DFT results

hexagonal VMoS4 (P-6m2, No. 187), Te incorporated on the S sublattice (Te_S) (next to 3 Mo), substitution level 1/16; HSE06 hybrid DFT; net spin magnetic moment per cell 4.012 μ_B; max. atomic spin moment m_s 1.007 μ_B
monoclinic In2SrBaO5 (Cc, No. 9), neutral In-site vacancy (V_In) (6-fold site), 36-atom host supercell; DFT (PBE) (remark: doubtful); net spin magnetic moment per cell 1.016 μ_B
monoclinic Ge2SiN4 (Cc, No. 9), neutral Ge-site vacancy (V_Ge) (site 2 of 2), 28-atom host supercell; PW91; net spin magnetic moment per cell 4 μ_B; max. atomic spin moment m_s 0.638 μ_B
6H-silicon carbide, P incorporated on the Si sublattice (P_Si) (site 1 of 3), substitution level 1/24; RPBE (remark: doubtful); net spin magnetic moment per cell 0.216 μ_B; max. atomic spin moment m_s 0.024 μ_B
trigonal Sn2TiS2Se4 (P3m1, No. 156), Nb incorporated on the Sn sublattice (Nb_Sn) (next to 6 S), 25% Nb substitution; rSCAN (remark: doubtful: the moment doesn't fit the electron count, so bands are partly filled on this k-mesh); net spin magnetic moment per cell 0.823 μ_B; max. atomic spin moment m_s 0.601 μ_B
monoclinic Al5InN6 (Cm, No. 8), neutral Al-site vacancy (V_Al) (site 1 of 5), 36-atom host supercell; DFT-LDA; net spin magnetic moment per cell 2.999 μ_B; max. atomic spin moment m_s 0.215 μ_B
tetragonal Zr3HfO8 (I-42m, No. 121), Y incorporated on the Zr sublattice (Y_Zr) (site 2 of 2), 16.7% Y substitution; WC (remark: doubtful: the moment doesn't fit the electron count, so bands are partly filled on this k-mesh); net spin magnetic moment per cell 0.859 μ_B; max. atomic spin moment m_s 0.073 μ_B
trigonal LaCe2O3 (P-3m1, No. 164), neutral Ce-site vacancy (V_Ce), 24-atom host supercell; HSE06 hybrid DFT; net spin magnetic moment per cell 7.364 μ_B; max. atomic spin moment m_s 0.947 μ_B